* C₁₃H₁₈N₂OS [Cc]: r2SCAN+rVV10 C 2p orbital occupancy per atom 2.8, normalized first moment of the occupied C 2p projected density of states about the VBM -5.47 eV, H 1s orbital occupancy per atom 0.7, normalized first moment of the occupied H 1s projected density of states about the VBM -5.83 eV, O 2p orbital occupancy per atom 4.2, normalized first moment of the occupied O 2p projected density of states about the VBM -5.00 eV
* HgSnI₂ [R3m]: r2SCAN+rVV10 Hg 5d orbital occupancy per atom 10, normalized first moment of the occupied Hg 5d projected density of states about the VBM -4.99 eV, Sn 5s orbital occupancy per atom 2.0, normalized first moment of the occupied Sn 5s projected density of states about the VBM -5.95 eV, Sn 5p orbital occupancy per atom 1.7, I 5p orbital occupancy per atom 5.2
* Rh12Ir3Pt [P4/mmm]: r²SCAN Rh 4d orbital occupancy per atom 8.1, Rh 4d-band center vs. EF (occupied states) -3.22 eV, Ir 5d orbital occupancy per atom 7.8, Ir 5d-band center vs. EF (occupied states) -3.60 eV, Pt 5d orbital occupancy per atom 8.8, Pt 5d-band center vs. EF (occupied states) -3.92 eV
* Ta₄MoFe₃ [Pmmm]: r²SCAN Ta 5d orbital occupancy per atom 4.0, Ta 5d-band center vs. EF (occupied states) -2.68 eV, Mo 4d orbital occupancy per atom 5.5, Mo 4d-band center vs. EF (occupied states) -2.45 eV, Fe 3d orbital occupancy per atom 6.8, Fe 3d-band center vs. EF (occupied states) -2.14 eV
* Ti₃Cr₂Ga₆ [Pmmn]: r²SCAN Ga 4p orbital occupancy per atom 2.3, Ga 4p-band center vs. EF (occupied states) -3.46 eV
* CoAu₆Zn₁₂ [R-3m]: r²SCAN Co 3d orbital occupancy per atom 8.1, Co 3d-band center vs. EF (occupied states) -1.85 eV, Au 5d orbital occupancy per atom 9.8, Au 5d-band center vs. EF (occupied states) -4.96 eV, Zn 3d orbital occupancy per atom 10, Zn 3d-band center vs. EF (occupied states) -7.71 eV
* Hf₄Pd₁₅In [P4/mmm]: r²SCAN In 5p orbital occupancy per atom 1.9, In 5p-band center vs. EF (occupied states) -3.80 eV
* KCu₂IBrCl [P2₁/m]: r2SCAN+rVV10 K 3p orbital occupancy per atom 6.0, normalized first moment of the occupied K 3p projected density of states about the VBM -13.38 eV, Cu 3d orbital occupancy per atom 9.8, normalized first moment of the occupied Cu 3d projected density of states about the VBM -1.26 eV, I 5p orbital occupancy per atom 5.3, normalized first moment of the occupied I 5p projected density of states about the VBM -3.25 eV
* Fr(O₂)₄ [Immm]: r²SCAN O 2p orbital occupancy per atom 3.9, normalized first moment of the occupied O 2p projected density of states about the VBM -6.10 eV
* Rb2CoAgH6 [P-3m1]: r²SCAN H 1s orbital occupancy per atom 1.3, normalized first moment of the occupied H 1s projected density of states about the VBM -3.09 eV
* Hf₃NbC₄ [Cmmm]: r²SCAN Hf 5d orbital occupancy per atom 2.8, Nb 4d orbital occupancy per atom 3.8, C 2p orbital occupancy per atom 3.3, C 2p-band center vs. EF (occupied states) -3.56 eV
* RbAgCuCl₅ [C2/c]: r2SCAN+U+rVV10 Cl 3p orbital occupancy per atom 5.5, normalized first moment of the occupied Cl 3p projected density of states about the VBM -1.99 eV
* AlC₄N₂H₄Br₃ [C2/c]: r2SCAN+rVV10 Al 3p orbital occupancy per atom 1.0, normalized first moment of the occupied Al 3p projected density of states about the VBM -2.72 eV, C 2p orbital occupancy per atom 2.7, normalized first moment of the occupied C 2p projected density of states about the VBM -5.47 eV, N 2p orbital occupancy per atom 3.6, normalized first moment of the occupied N 2p projected density of states about the VBM -5.26 eV
* Y₄C₂Sb [Cmcm]: r²SCAN Y 4d orbital occupancy per atom 1.9, C 2p orbital occupancy per atom 3.4, C 2p-band center vs. EF (occupied states) -1.57 eV, Sb 5s orbital occupancy per atom 1.5, Sb 5s-band center vs. EF (occupied states) -9.57 eV, Sb 5p orbital occupancy per atom 3.9
* C11H14N4O5 [P-1]: r2SCAN+rVV10 N 2p orbital occupancy per atom 3.3, normalized first moment of the occupied N 2p projected density of states about the VBM -5.56 eV
* Mg₂AuGe [P4/mmm]: r²SCAN Au 5d orbital occupancy per atom 9.8, Au 5d-band center vs. EF (occupied states) -5.25 eV, Ge 4s orbital occupancy per atom 1.8, Ge 4s-band center vs. EF (occupied states) -8.17 eV, Ge 4p orbital occupancy per atom 3.5, Ge 4p-band center vs. EF (occupied states) -2.97 eV